DFT results

Q: What does transition-state theory on r²SCAN+rVV10 (no better than guessing on published processes) give for the initial uptake of HfCl4 after the inhibitor butanal (100 Pa; a layer with a one-molecule gap in each cell wherever it stays) on bare Co(0001) versus amorphous SiO2 with 4.1 OH per nm² (precursor at 10 Pa) (remark: this method missed its lab check on sticking probabilities; first steps on ideal surfaces, not a film's selectivity; one patch of a glass that a learned potential made; the slab has a lower form; this approach missed its lab check on selectivity; uptake on Co(0001) is rough)?
A: The decadic logarithm of the uptake rate ratio r(Co(0001))/r(SiO2) at 150 °C is -8.1 and the decadic logarithm of the uptake rate ratio r(Co(0001))/r(SiO2) at 250 °C is -7.4.